First-principles data

With r2SCAN meta-GGA, we obtain for RbNTeO3F4 [P-1] a me* of 17.00 m₀. Calculations on Au3Ag5S4 [P1] with r2SCAN meta-GGA yield a me* of 0.38 m₀. Calculations on Gd3BiO7 [P-1] with r2SCAN meta-GGA yield a me* of 0.85 m₀. Calculations on Fe2Rb4O5 [C2/c] with r²SCAN+U yield a me* of 0.81 m₀.